Calculated properties

According to PET-OMAD-S+D3(BJ) (machine-learned potential), zirconium disulphide (R-3m) ((0001)-plane biaxial strain: +1%) has an E(ε) − E(0) of 1.948 meV/atom and an average in-plane stress (σxx + σyy)/2 (tensile > 0) of 1.506 GPa. At the PBEsol+D3 level, wurtzite zinc monoxide (shear strain of +6.75% between the [0001] and [1-100] directions) shows an E(ε) − E(0) of 3.831 meV/atom and a shearing stress of 1.496 GPa. According to DFT-LDA, monoclinic Ba2BiTaO6 (biaxially strained by +3% in the (100) plane, cell otherwise fixed) has an E(ε) − E(0) of 28.64 meV/atom and an average in-plane stress (σxx + σyy)/2 (tensile > 0) of 9.254 GPa. According to r2SCAN meta-GGA, beta-trisilicon tetranitride (shear strain of +3.38% between the [0001] and [11-20] directions) has an E(ε) − E(0) of 4.052 meV/atom and a shearing stress of 3.692 GPa. According to r2SCAN meta-GGA, ordered In0.6Al0.4P0.4Sb0.6 (R3m) (uniaxially strained by +3% along [1-100], zero transverse strain) has an E(ε) − E(0) of 6.725 meV/atom and a tension-positive uniaxial stress of 2.489 GPa. According to vdW-DF3-opt1, cubic zinc monosulfide ((110)-plane biaxial strain: +0.8%) has an E(ε) − E(0) of 1.089 meV/atom and an average in-plane stress (σxx + σyy)/2 (tensile > 0) of 1.149 GPa. At the DFT (PBEsol) level, zinc titanium nitride (I-42d) (shear strain of +3.38% between the [001] and [100] directions) shows an E(ε) − E(0) of 3.387 meV/atom and a shearing stress of 2.726 GPa. According to r2SCAN meta-GGA, BaTiNb2O8 (P-3m1) (-1.5% uniaxial strain parallel to [11-20]) has an E(ε) − E(0) of 1.049 meV/atom and a tension-positive uniaxial stress of -1.307 GPa. At the OFR2 level, SrMg2N2 (P-3m1) (+0.75% uniaxial strain parallel to [1-100]) shows an E(ε) − E(0) of 0.340 meV/atom and a tension-positive uniaxial stress of 1.242 GPa. At the HSE06 hybrid DFT level, Pd2In3 (P-3m1) (-2% uniaxial strain along [11-20]) (remark: doubtful) shows an E(ε) − E(0) of 2.603 meV/atom. According to PET-OMat-S (machine-learned potential), CsRbCaCl4 (I4mm) ((001)-plane biaxial strain: -2.4%) has an E(ε) − E(0) of 5.626 meV/atom and an average in-plane stress (σxx + σyy)/2 (tensile > 0) of -1.113 GPa. At the rVV10 level, ScBiSb2Se2Te4 (Pm) ((010)-plane biaxial strain: +1.5%) shows an E(ε) − E(0) of 2.632 meV/atom and an average in-plane stress (σxx + σyy)/2 (tensile > 0) of 0.843 GPa. According to Tersoff (force field), SiC (Imm2) (+1.6% biaxial strain in the (100) plane) has an E(ε) − E(0) of 9.894 meV/atom and an average in-plane stress (σxx + σyy)/2 (tensile > 0) of 8.640 GPa. According to DFT (PBEsol), wurtzite CdO (P63mc) (-1% uniaxial strain along [1-100]) has an E(ε) − E(0) of 0.235 meV/atom and a tension-positive uniaxial stress of -0.434 GPa. According to DFT (PBEsol), orthorhombic LaGaO3 (Pnma) (+2.4% shear strain between [100] and [010]) has an E(ε) − E(0) of 2.006 meV/atom and a shearing stress of 2.272 GPa. At the PET-OMAD-S (machine-learned potential) level, Ti2RuZn (P4/mmm) (uniaxially strained by +2% along [001], zero transverse strain) shows an E(ε) − E(0) of 3.441 meV/atom and a tension-positive uniaxial stress of 3.735 GPa. At the DFT (PBEsol) level, KTlCu4Nb2S8 (Pm) (-1% biaxial strain in the (100) plane) shows an E(ε) − E(0) of 0.661 meV/atom and an average in-plane stress (σxx + σyy)/2 (tensile > 0) of -0.487 GPa. At the DFT (PBEsol) level, gallium(II) oxide (Imm2) (uniaxially strained by +1% along [010], zero transverse strain) shows an E(ε) − E(0) of 0.503 meV/atom and a tension-positive uniaxial stress of 1.054 GPa. According to EAM (force field), gold (Fm-3m) ((111)-plane biaxial strain: -3%) has an E(ε) − E(0) of 21.48 meV/atom and an average in-plane stress (σxx + σyy)/2 (tensile > 0) of -7.284 GPa. According to DFT-LDA, ordered Mg0.4Zn0.6S0.8Te0.2 (R3m) ((0001)-plane biaxial strain: -1.5%) has an E(ε) − E(0) of 3.823 meV/atom and an average in-plane stress (σxx + σyy)/2 (tensile > 0) of -1.908 GPa. At the DFT (PBEsol) level, stannite copper cadmium tin sulphide (uniaxially strained by +3.6% along [100], zero transverse strain) shows an E(ε) − E(0) of 7.737 meV/atom and a tension-positive uniaxial stress of 3.269 GPa. According to PET-OMAD-S+D3(BJ) (machine-learned potential), 4H-SnS2 (P63mc) (+5.4% shear strain between [0001] and [1-100]) (remark: doubtful: it relaxed to a cell whose proportions differ from the given one's by over 8%) has an E(ε) − E(0) of 3.115 meV/atom and a shearing stress of 0.803 GPa. According to AM05, ilmenite-type MgGeO3 (R-3) (-3% uniaxial strain along [0001]) has an E(ε) − E(0) of 7.767 meV/atom and a tension-positive uniaxial stress of -8.090 GPa. According to MACE-MPA-0 (machine-learned potential), Rb2TlInO4 (P2/m) ((010)-plane biaxial strain: +2%) has an E(ε) − E(0) of 4.747 meV/atom and an average in-plane stress (σxx + σyy)/2 (tensile > 0) of 2.198 GPa. According to SevenNet-l3i5+D3(BJ) (machine-learned potential), pyrite-type GeN2 (Pa-3) ((001)-plane biaxial strain: +0.5%) has an E(ε) − E(0) of 0.726 meV/atom and an average in-plane stress (σxx + σyy)/2 (tensile > 0) of 2.607 GPa. At the rVV10 level, α-plumbous oxide (P4/nmm) (+1.6% uniaxial strain parallel to [100]) shows an E(ε) − E(0) of 0.058 meV/atom and a tension-positive uniaxial stress of 0.060 GPa. According to TPSS, ordered Ga0.5Al0.5P (P-4m2) ((001)-plane biaxial strain: +0.5%) has an E(ε) − E(0) of 0.407 meV/atom and an average in-plane stress (σxx + σyy)/2 (tensile > 0) of 0.642 GPa. At the r2SCAN meta-GGA level, ZnGaAlS2O2 (C2) ((001)-plane biaxial strain: +1%) shows an E(ε) − E(0) of 1.761 meV/atom and an average in-plane stress (σxx + σyy)/2 (tensile > 0) of 1.694 GPa. According to r2SCAN+D3(BJ), TaPtSe3Te (Cm) ((100)-plane biaxial strain: -1.2%) has an E(ε) − E(0) of 2.769 meV/atom and an average in-plane stress (σxx + σyy)/2 (tensile > 0) of -1.567 GPa. According to r2SCAN+rVV10, ordered Mg0.2Cd0.8Te (R3m) (+0.75% uniaxial strain parallel to [1-100]) has an E(ε) − E(0) of 0.233 meV/atom and a tension-positive uniaxial stress of 0.291 GPa. At the PET-OMat-S (machine-learned potential) level, Hf2CN4 (P-3m1) (uniaxially strained by +2% along [0001], zero transverse strain) shows an E(ε) − E(0) of 4.909 meV/atom and a tension-positive uniaxial stress of 6.191 GPa. At the optPBE-vdW level, CaBeF4 (I41/a) (+5.4% shear strain between [110] and [001]) shows an E(ε) − E(0) of 4.505 meV/atom and a shearing stress of 2.358 GPa.